Computed values

r2SCAN predicts that interstitial C at the asymmetric 61.9° grain boundary (1 -5 5)/(-7 -1 1) (Σ17) in fluorite CoSi2 (site ranked 1 of 107 from the most stable by a learned potential, 0.99 solute atoms per nm²) (remark: not checked against measurements; may depend on the cell's size) has an energy of segregation from the most favourable site in bulk CoSi2 (negative if exothermic) of -1.11 eV.